* RbScO$_{2}$ (110) (space group I$\bar{4}$2d), 6.3 Å film: DFT-PBEsol ionization potential 4.33 eV
* Sb$_{2}$OS$_{2}$ (antimony oxysulfide) (space group Cmc2$_{1}$), (100)-oriented surface, 7.7 Å film: rVV10 (remark: doubtful: the cells may differ in a second way, such as a distortion that only some of them made, so their differences needn't come from the stated change) ionization potential 5.29 eV
* SrZnOTe (11$\bar{2}$0) (space group P6$_{3}$mc), 4.2 Å film: DFT-r2SCAN ionization potential 5.08 eV
* YFBr2, neutral Br vacancy in a sheet, 36-atom cell: HSE12s (remark: doubtful) ionization potential 3.93 eV
* ordered Mg$_{0.4}$Zn$_{0.6}$S$_{0.6}$Te$_{0.4}$ (11$\bar{2}$0) (space group R3m), 6.1 Å film: DFT-r2SCAN ionization potential 5.84 eV
* As$_{2}$O$_{3}$ (arsenious oxide) (space group P2$_{1}$), free-standing 2D crystal, 1 layer: r2SCAN+D3(BJ)-ATM ionization potential 6.34 eV
* GeTe (space group P3m1), sheet, 2 layers: DFT-r2SCAN (remark: doubtful) ionization potential 5.06 eV
* YbAuSb, (10$\bar{1}$0) slab, about 8 Å thick, with Cu for the outermost Au: DFT-PBEsol (remark: 4f levels left out) ionization potential 4.31 eV
* Pb$_{4}$SnS$_{5}$ (110) (space group C2/m), 7.8 Å film: DFT-PBEsol ionization potential 4.75 eV
* BaZnOS (barium zinc oxysulfide) (space group Pca2$_{1}$), (100)-oriented surface, 9.4 Å film: DFT-PBEsol ionization potential 4.39 eV
* ZrGe$_{2}$O$_{6}$, (10$\bar{1}$1) slab, about 12 Å thick (on the ordered crystal's own axes), with S for the outermost O: HSEsol+SOC ionization potential 7.25 eV
* CuGa$_{2}$AsTe$_{2}$, (100) slab, about 10 Å thick (on the ordered crystal's own axes), with Bi for the outermost As: DFT-PBEsol ionization potential 3.86 eV
* Tl$_{2}$CrF$_{6}$ (10$\bar{1}$1) (space group P$\bar{3}$m1), 10.4 Å film: HISS ionization potential 8.95 eV
* SnAs (tin monoarsenide) (space group R3m), free-standing 2D crystal, 2 layers: DFT (LDA) ionization potential 4.84 eV
* LiMnF$_{4}$ (010) (space group P2$_{1}$/c), 11.6 Å film: DFT-r2SCAN ionization potential 7.23 eV
* ZrSnO$_{4}$ (100) (space group I$\bar{4}$m2), 4.0 Å film: DFT-HSE06 ionization potential 8.76 eV
* Hf$_{3}$S$_{2}$SeTe$_{3}$ (space group P31m), free-standing 2D crystal, 2 layers: r2SCAN+rVV10 ionization potential 4.89 eV
* Ag2SnTe3 (space group Fdd2), (010) surface, 13.5 Å film: DFT-PBEsol ionization potential 4.99 eV
* Ba2Zn2O2SeTe (space group P3m1), (11-20) surface, 6.3 Å film: DFT-r2SCAN ionization potential 4.52 eV
* Ga$_{5}$N$_{2}$P$_{2}$As (100) (space group Imm2), 7.3 Å film: GAM ionization potential 4.59 eV
* Ca2PbSnO6, (010) film, about 12 Å thick (on the ordered crystal's own axes): rMS-RPBEl ionization potential 6.03 eV
* PdN2O6, neutral O vacancy (site 1 of 3) in a sheet, 36-atom cell: DFT-PBEsol (remark: doubtful) ionization potential 7.03 eV
* ordered In$_{0.6}$Al$_{0.4}$P$_{0.2}$Sb$_{0.8}$ (010) (space group Cm), 8.8 Å film: DFT-r2SCAN ionization potential 5.01 eV
* Ge (germanium) (space group P4$_{3}$2$_{1}$2), (100)-oriented surface, 11.9 Å film, hydrogen-capped: DFT-HSE06 ionization potential 5.20 eV